1. protonated hexatitanate (Ti₆O₁₁(OH)₂) in No. 12: r²SCAN Ti phonon band center 325 cm⁻¹, O phonon band center 434 cm⁻¹, H phonon band center 1576 cm⁻¹
2. Na₄CoTeO₆ in No. 13: r2SCAN+U Na phonon band center 220 cm⁻¹, Co phonon band center 199 cm⁻¹, Te phonon band center 251 cm⁻¹, O phonon band center 432 cm⁻¹
3. InWO₄ in No. 65: r2SCAN+U In phonon band center 180 cm⁻¹, W phonon band center 182 cm⁻¹, O phonon band center 461 cm⁻¹
4. LaZnPO in No. 129: r²SCAN La phonon band center 134 cm⁻¹, Zn phonon band center 132 cm⁻¹, P phonon band center 241 cm⁻¹, O phonon band center 377 cm⁻¹
5. SrMn₂(P₂O₇)₂ in No. 2: r2SCAN+U Sr phonon band center 118 cm⁻¹, Mn phonon band center 286 cm⁻¹, P phonon band center 639 cm⁻¹, O phonon band center 519 cm⁻¹
6. LaScTeO6 in P-31c: r²SCAN La phonon band center 116 cm⁻¹, Sc phonon band center 292 cm⁻¹, Te phonon band center 256 cm⁻¹, O phonon band center 437 cm⁻¹
7. DyPtAs in No. 194: r²SCAN Dy phonon band center 91 cm⁻¹, Pt phonon band center 91 cm⁻¹, As phonon band center 178 cm⁻¹
8. AgGaSnSe₄ in No. 82: r2SCAN+rVV10 Ag phonon band center 77 cm⁻¹, Ga phonon band center 172 cm⁻¹, Sn phonon band center 143 cm⁻¹, Se phonon band center 146 cm⁻¹
9. Nd₂SnS₅ in No. 55: r²SCAN Nd phonon band center 109 cm⁻¹, Sn phonon band center 132 cm⁻¹, S phonon band center 231 cm⁻¹
10. Mn₂TiS₄ in No. 74: r²SCAN Mn phonon band center 157 cm⁻¹, Ti phonon band center 173 cm⁻¹, S phonon band center 233 cm⁻¹
11. CuScTe₂ in No. 12: r2SCAN+rVV10 Cu phonon band center 119 cm⁻¹, Sc phonon band center 176 cm⁻¹, Te phonon band center 111 cm⁻¹
12. sodium hexafluorogallate (Na₃GaF₆) in No. 14: r²SCAN Na phonon band center 196 cm⁻¹, Ga phonon band center 262 cm⁻¹, F phonon band center 288 cm⁻¹
13. LaVGe3 in P63/mmc: r²SCAN La phonon band center 109 cm⁻¹, V phonon band center 216 cm⁻¹, Ge phonon band center 166 cm⁻¹
14. Ba2SeS in Pmmn: r2SCAN+rVV10 Ba phonon band center 88 cm⁻¹, Se phonon band center 113 cm⁻¹, S phonon band center 171 cm⁻¹
15. BaSnS3 in Pnma: r2SCAN+rVV10 Ba phonon band center 91 cm⁻¹, Sn phonon band center 132 cm⁻¹, S phonon band center 225 cm⁻¹
16. Nd₂NiMnO₆ in No. 14: r2SCAN+U Nd phonon band center 136 cm⁻¹, Ni phonon band center 242 cm⁻¹, Mn phonon band center 350 cm⁻¹, O phonon band center 421 cm⁻¹
17. Ca3Rh2Ge3O12 in Ia-3d: r²SCAN Ca phonon band center 222 cm⁻¹, Rh phonon band center 251 cm⁻¹, Ge phonon band center 296 cm⁻¹, O phonon band center 471 cm⁻¹
18. L12 NbIr₃: r²SCAN Nb phonon band center 188 cm⁻¹, Ir phonon band center 144 cm⁻¹
19. Ca₆ZrO₈ in No. 225: r²SCAN Ca phonon band center 233 cm⁻¹, Zr phonon band center 236 cm⁻¹, O phonon band center 377 cm⁻¹
20. Rb8I4Br3Cl in R-3m: r2SCAN+rVV10 Rb phonon band center 71 cm⁻¹, I phonon band center 57 cm⁻¹, Br phonon band center 73 cm⁻¹, Cl phonon band center 100 cm⁻¹
21. Na5Zr2F13 in C2/m: r²SCAN Na phonon band center 185 cm⁻¹, Zr phonon band center 254 cm⁻¹, F phonon band center 287 cm⁻¹
22. Bi₂ZnCoO₆ in No. 146: r2SCAN+U Bi phonon band center 106 cm⁻¹, Zn phonon band center 173 cm⁻¹, Co phonon band center 323 cm⁻¹, O phonon band center 387 cm⁻¹
23. SrMnTeO6 in P312: r2SCAN+U Sr phonon band center 129 cm⁻¹, Mn phonon band center 351 cm⁻¹, Te phonon band center 253 cm⁻¹, O phonon band center 469 cm⁻¹
24. magnesium wolframate (MgWO₄) in No. 13: r²SCAN Mg phonon band center 321 cm⁻¹, W phonon band center 199 cm⁻¹, O phonon band center 480 cm⁻¹